formula, system, theory, remark, total electron impact ionisation cross-section at 8 eV [Å²], total electron impact ionisation cross-section at 10 eV [Å²], total electron impact ionisation cross-section at 12 eV [Å²], total electron impact ionisation cross-section at 15 eV [Å²], total electron impact ionisation cross-section at 20 eV [Å²], total electron impact ionisation cross-section at 30 eV [Å²]
gaseous Mo(NMe2)2, name: bis(dimethylamido)molybdenum, binary-encounter-Bethe (BEB) theory on G0W0 levels//ωB97X-D3(BJ), not checked against measurements, 0.288, 1.66, 3.21, 5.92, 11.3, 18.4
gaseous In(EtCp)Me, name: (ethylcyclopentadienyl)(methyl)indium, binary-encounter-Bethe (BEB) theory on G0W0 levels//ωB97X-D3(BJ), not checked against measurements, 0.287, 1.38, 2.73, 5.74, 11.4, 19.5